Task: estimate the LAK on r2SCAN geometries result for wz-CdS (P6_3mc) with 2.78% I substitution on the S sublattice, 5.5×10²⁰ cm⁻³ (neutral dopants in a periodic supercell, lattice constants fixed at the undoped r2SCAN+rVV10 values, without SOC) (remark: the same calculation in HSE06 missed its lab check).
Answer: calculated change in E_g on adding as many electrons to the undoped host in jellium 0.000 eV, shift of the absorption edge to higher energy in the dopant-free host with the same number of extra electrons in jellium 1.026 eV, electron effective mass from the plasma frequency (undoped host in jellium, same n) 0.382 m_e and unscreened ħω_p (undoped host, same electron count, jellium background) 1.41 eV

Task: estimate the r2SCAN+rVV10 result for the band of the torsion of OH bonded to Si (one mode per cell) at the reacting site after the step O-HfBr3* + H → O-HfBr2* + HBr (earlier: HfBr4 binds at O-H and loses Br as HBr) on α-cristobalite SiO2(101) with 4.9 single silanols per nm² (1.6 nm² cell) (remark: not checked against measurements; the product may have lower forms).
Answer: infrared intensity per cell for polarization perpendicular to the surface 0.6 km/mol

Q: What does HISS give for interstitial H near the HfSiO4/Si(001) interface (0.1 Å into the amorphous HfSiO4 from interface 2, the lower (001) face of Si against HfSiO4, bonded to 2 Si at charge +1, bonded to 1 Si at charge -1) (remark: one site in one model; a metastable level in HSE06; the same calculation in HSE06 missed its lab check)?
A: The thermodynamic charge-state transition energy (+1/0) from the top of the silicon valence band is 0.93 eV and the thermodynamic charge-state transition energy (0/-1) from the top of the silicon valence band is 1.06 eV.

Task: estimate the LDA + Kubo-Greenwood on PBEsol geometries result for antisite disorder in Ru2Al3 in I4/mmm (long-range order parameter 0.75, where 1 is ordered and 0 random, begun with parallel moments, atoms at rest, averaged over directions, two spin channels in parallel) (remark: not checked against measurements; spin mixing could raise it; the true value may be far higher, owing to localization; relaxed without spin).
Answer: residual electrical resistivity 287 micro-ohm cm

Task: estimate the binary-encounter-Bethe (BEB) theory on G0W0 levels//ωB97X-D3(BJ) result for gaseous SbCl3(PH3) (name: trichloro(phosphine)antimony) (remark: not checked against measurements).
Answer: incident electron energy at maximum ionization cross section 62 eV

Q: What does HSE06 give for the N–F complex (N_O–F_O) in sinoite (Si2N2O) (charge +1, spin 1/2, about Cs symmetry, nucleus: Si with 4 N at 1.70 to 1.74 Å, 1.7 Å from the atom with the most spin, mean of 2 alike) (remark: the isotropic part lacks core polarization)?
A: The ²⁹Si A-tensor principal component of least magnitude is 30.8 MHz, the intermediate-magnitude principal value of the ²⁹Si hyperfine tensor is 33.2 MHz and the largest-magnitude principal value of the ²⁹Si hyperfine tensor is 33.9 MHz.

Q: What does HSE06 on r2SCAN geometries give for a Zn atom (neighbours O at 1.90, 1.96 and 2.00 Å; H at 1.67 Å; nearest metal Zn at 3.01 Å; 1.67 Å from the defect) at interstitial H (charge -1; as H on metal; nearest metals Zn at 1.7 Å, Zn at 1.8 Å, Zn at 2.7 Å, Zn at 3.0 Å and Zn at 3.3 Å) in amorphous Ga-Zn-O with Ga:Zn = 1:2 (remark: such values missed their lab check; a learned potential made the glass; usually not the lowest form at this charge; includes a lasting rearrangement of the glass)?
A: The ⁶⁷Zn quadrupolar coupling constant C_Q is -11.0 MHz and the electric-field-gradient (EFG) asymmetry η is 0.82.

Task: estimate the PBEsol result for a random distribution of Nb on the Al sublattice of RuAl in Pm-3m (defect-to-lattice-site ratio 6.1:100, corresponding to 12% of the aluminum positions).
Answer: shortest Nb–Nb distance 3.07 angstrom, shortest Nb–Al distance 2.92 angstrom, shortest Nb–Ru distance 2.57 angstrom, shortest Al–Al distance 2.91 angstrom, shortest Al–Ru distance 2.54 angstrom and shortest Ru–Ru distance 2.90 angstrom

Task: estimate the rev-vdW-DF2 result for the reaction Pt(CH3)2(CO)2* → Pt(CH2)(CH3)(CO)2* + H* on Si-terminated PtSi(011) (axes b < a < c) precovered with 3.8 CH3 per nm² (slab area 1.58 × 10⁻¹⁴ cm² per cell) (remark: this method missed its lab check on clean surfaces' barriers).
Answer: activation energy (E_a) relative to the adsorbed reactant state 1.36 eV, TS energy vs. gas-phase reactant 0.10 eV and transition-state destabilization relative to the clean surface, both energies referenced to the gas (positive = less stable) 0.79 eV

Task: estimate the PBEsol result for N diffusion along the coincidence interface of Ru(0001) with O-terminated α-quartz SiO2(0001) (matched at 13:4 surface cells, rotated by 13.9°, SiO2 strained by -0.9% and -0.9%) (remark: the same calculation in r2SCAN missed its lab check; an idealized interface; some host atoms leave their sites in the lowest form).
Answer: activation energy for migration of interstitial N along [2-1-10] 2.20 eV and activation energy for migration of interstitial N along [01-10] 2.20 eV

Task: estimate the HSE06 (partly with r2SCAN force constants) + T-matrix result for Fe at an interstitial site (Fe_i) in baddeleyite (ZrO2) (q = +3, 3 unpaired spins) (remark: not checked against measurements; the defect's scattering is probably a little low; a charged defect's resonance can depend on the cell's size; leaves out scattering by the defect's spin or reorientation; the host's anharmonic force constants fit less well than usual).
Answer: first (lowest) phonon-scattering resonance frequency, from phase shifts, whether sharp or broad 3.2 THz

Task: estimate the HSE06 result for substitutional vanadium on the Si site complexed with substitutional As on the Si site in 4H-SiC in P63mc (most favourable atomic arrangement for each defect charge) (remark: not checked against measurements).
Answer: lowest principal elastic dipole moment at charge +1 and E_F = E_v (positive sign: defect expands the lattice) 2.9 eV, intermediate principal component of the defect elastic dipole in charge state +1, Fermi energy at the valence-band maximum, positive for a defect that expands the host 9.7 eV and P_max(q = +1, E_F = E_VBM), largest eigenvalue of the elastic dipole tensor (positive = expansion) 11.6 eV

Task: estimate the HISS + one-dimensional multiphonon theory with HSE06 coupling result for B on Ga's site next to a vacancy of As in zinc-blende GaAs in F-43m (net spin 1 μB at charge 0 and 0 μB at charge -1, in a metastable form at charge 0) (remark: the same atoms are lower as another defect; a lower electronic state was found; the pair isn't bound at some charges; one vibration describes it poorly; such values missed their lab check badly, and real capture can be far faster).
Answer: electron capture cross section by direct multiphonon emission at room temperature for the defect in charge state 0 6.8e-14 cm²

Q: What does PBEsol give for the band of the Ru-O stretch of O bonded to C and Ru (2 modes per cell) at the reacting site after the step W(CO)6 → W(CO)5* + CO* on bare Ru(0001) (1.0 nm² cell) (remark: such values missed their lab check in r2SCAN+rVV10; the product may have lower forms)?
A: The intensity-weighted harmonic frequency ΣI_iω_i/ΣI_i is 337 cm^-1.

Task: estimate the rev-vdW-DF2 result for an ordered monolayer of the carboxylic acid C9H18O2 (R-COOH → RCOO* + ½ H2, R = octyl) on clean nickel (111) surface (Γ = 4.81 molecules nm⁻², 1/cell) (remark: this kind of calculation missed its lab check; such changes were mostly too negative).
Answer: work function change upon coating -1.54 eV

Q: What does HSE06 (partly with r2SCAN force constants) + T-matrix and Boltzmann transport give for a substitutional Ir atom (Ir_Ge) in diamond-cubic Ge in Fd-3m (zero net charge, N↑ − N↓ = 1) (remark: the same calculation in r2SCAN missed its lab check; leaves out scattering by the defect's spin or reorientation; from a small supercell, whose images affect the defect strongly)?
A: The lattice thermal conductivity (LTC) with 1 × 10^17 defects/cm^3 at room temperature is 66.2 W/m·K, the lattice thermal conductivity at room temperature for a defect concentration of 1 × 10¹⁸ cm⁻³ is 63.8 W/m·K, the lattice thermal conductivity at room temperature for a defect concentration of 1 × 10¹⁹ cm⁻³ is 52.7 W/m·K, the κ_L at room temperature with 1 × 10²⁰ defects/cm³ is 29.6 W/m·K and the phononic thermal conductivity at room temperature with 1 × 10²¹ defects per cubic centimetre is 10.6 W/m·K.